Simulation summary

Q: What does r2SCAN+rVV10 give for the reaction AlCl3(g) → AlCl2* + Cl* (dissociative adsorption) at two bonded surface atoms (bare Si and bare Si) on Si(110) surface with all other surface sites capped by H (1.25 nm² cell)?
A: The Al-Si bond length of the newly formed bond in the product is 2.43 Å and the Cl-Si bond length of the newly formed bond in the product is 2.10 Å.